{"compound": "Ag2ClBr", "space_group": "Imma, orthorhombic", "method": "GGA-PBE", "a [Å]": 8.103, "unit-cell edge length b [Å]": 11.47, "lattice constant c [Å]": 8.089, "calculated density [g/cm3]": 5.848, "mean nearest-neighbour distance [Å]": 2.846, "shortest Ag nearest-neighbour distance [Å]": 2.825}
{"compound": "Cu3PS3", "space_group": "R3c, rhombohedral", "method": "PET-OMat-S (machine-learned potential)", "modulus of rigidity (Hill average) [GPa]": 20.83, "polycrystalline Young's modulus (Hill) [GPa]": 54.27, "c11 [GPa]": 92.35, "c12 [GPa]": 47.04, "c13 [GPa]": 27.52, "c33 [GPa]": 51.14}